Calculated properties

| Crystal | Theory | Remark | log10(k<sub>d</sub>/s⁻¹) for desorption at 200 °C | log10(k<sub>d</sub>/s⁻¹) for desorption at 300 °C | log10(k<sub>d</sub>/s⁻¹) for desorption at 400 °C |
|---|---|---|---|---|---|
| BF<sub>3</sub>* on Mo(321) | detailed balance with unit sticking on r2SCAN+rVV10//rev-vdW-DF2 | the same calculation in rev-vdW-DF2 missed its lab check on binding energies | 5.3 | 7.1 | 8.3 |